Ba2Cu6In (space group P-3m1) | TM | optical reflectance for 589 nm light: 62.34 % | RI at 589 nm: 2.121 | imaginary refractive index (589 nm): 3.576 | RI at 193 nm: 1.024 | imaginary refractive index (193 nm): 1.518
MgLi2SiS4 (space group Aem2) | DFT (PBEsol) | optical reflectance for 589 nm light: 16.96 % | RI at 589 nm: 2.391 | RI at 193 nm: 2.200 | imaginary refractive index (193 nm): 1.353